Calculated properties

## scheelite-type CaMoO<sub>4</sub>(001) slab, 8.5 Å film
r²SCAN results
EA: 4.0 eV

## Ga<sub>3</sub>AlPSb<sub>3</sub>, film with its surfaces parallel to the (11-20) planes, about 8 Å thick (on the ordered crystal's own axes)
r²SCAN results
EA: 3.9 eV

## SbAlTe3 (P21/m), (010) surface, 6.1 Å film
HSE12s results
EA: 4.4 eV

## TiSnS<sub>4</sub>(001) slab (P2<sub>1</sub>/c), 6.1 Å film
r²SCAN+SOC results
remark: doubtful: the cells may differ in a second way, such as a distortion that only some of them made, so their differences needn't come from the stated change
EA: 4.4 eV

## Pb4SnSeTe4 (R-3m), (11-20) surface, 4.5 Å film
LDA results
EA: 3.9 eV

## cubic Rb<sub>3</sub>Bi(110) slab, 6.3 Å film
HISS+SOC results
EA: 2.1 eV

## InGa<sub>2</sub>Te<sub>3</sub> (Cm), two-dimensional crystal, 2 layers
HLE16 results
remark: doubtful
EA: 4.7 eV

## Ga5P3As2 (Cm), (010) surface, 3.9 Å film
HSE results
EA: 3.4 eV